PBEsol run on AcCuOTe [P4/nmm, no. 129], ε_biax = +2% in the (001) plane, all other strains zero finished: energy relative to the unstrained cell = 9.503 meV/atom, mean in-plane stress, positive in tension = 3.476 GPa
MACE-MPA-0 (machine-learned potential) run on ordered In0.5Ga0.5P0.5Sb0.5 [R3m, no. 160] finished: volume = 28.2 Å³/atom